Calculated properties

Task: estimate the r2SCAN result for an O atom (bonded to 1 Ga and 3 Zn; 2.95 Å from the defect) at an O vacancy holding one H (charge +1; as H on metal; the missing O was bonded to 1 In, 1 Ga and 2 Zn; nearest metals Zn at 1.6 Å, In at 2.2 Å, Zn at 2.6 Å, Ga at 3.1 Å and In at 3.4 Å) in a-InGaZnO4 obtained at a quenching rate of 270 K ps⁻¹ (remark: not checked against measurements; a learned potential made the glass; includes a lasting rearrangement of the glass; without the cell's charged background, about 0.2 eV higher per unit of positive charge; with the core hole its sign may differ).
Answer: initial-state ΔBE(O 1s) vs. the O mean in the defect-free film 0.27 eV and initial-state O 1s core-level shift (CLS) from the same atom's binding energy in the pristine structure 0.04 eV